Simulation summary

Cr-Rh compound CrRh [#51] | r2SCAN | resistivity × MFP, worst axis: 14.6 ×10⁻¹⁶ Ω m²
Mo-Cr-Ga compound Mo2CrGa [#40] | r2SCAN | Bader volume averaged over Mo sites: 15.8 Å³ | Bader volume averaged over Cr sites: 11.7 Å³ | Bader volume averaged over Ga sites: 14.0 Å³